| Formula | Space group | System | Theory | Vacuum work function [eV] |
|---|---|---|---|---|
| Zr5In(100) slab | Cmmm, No. 65 | 6.6 Å thick | HSE06 | 3.73 |
| MnCu3Al6(11-20) slab | P3m1, No. 156 | 8.2 Å thick | HSE06 | 4.45 |